Computed values

GaIn5As3Sb3 (space group Pmm2), +2.4% uniaxial strain along [100] by r2SCAN0 -> theoretical lowest direct bandgap 0.970 eV
trigonal Pb3Mg3SSe5 (space group P3m1) by revPBE0 -> theoretical lowest direct bandgap 2.059 eV
Rb3TaCO8 (space group Cm) by HSE06 -> theoretical lowest direct bandgap 5.793 eV
orthorhombic GeAsSe (space group Pnna), [100] axis strained uniaxially by +3% by rev-vdW-DF2 -> theoretical lowest direct bandgap 1.141 eV